Simulation summary

| Crystal | Case | Theory | Remark | q(E$_F$ = E$_{VBM}$), GaAs [e] | Equilibrium charge state with E$_F$ at the conduction band edge of GaAs [e] |
|---|---|---|---|---|---|
| arsenic vacancy (V_As) close to the interface of gallium-terminated GaAs(001) with HfO$_2$ | site 7.6 Å inside GaAs from interface 1, where the upper (001) face of GaAs, terminated by cations, meets HfO$_2$, with 4 Ga nearest neighbours | HISS | one site in one model; shallow levels aren't counted; the defect moves or rebonds away from this site | 3 | -3 |
| As-site vacancy near the interface of Al$_2$O$_3$ atop As-terminated GaAs(001) | depth 0.7 Å into GaAs from interface 1 (top As-terminated GaAs(001)/Al$_2$O$_3$ interface), bonded to 2 Al and 2 Ga | r2SCAN meta-GGA | one site in one model; shallow levels aren't counted; includes a wider rearrangement of the stack; the defect moves or rebonds away from this site | 0.00 | -1 |